compound, symmetry, system, method, result
Nb2Hf7RbN10, P-6m2, -, DFT-r2SCAN, density 11.38 g/cm³; energy above competing phases 77 meV/atom; cohesive energy 6.92 eV/atom; states at Fermi level 0.10 per eV per atom
Zr3Hf4SbO16, P1, (012) facet, DFT-r2SCAN, surface energy 1.34 J/m²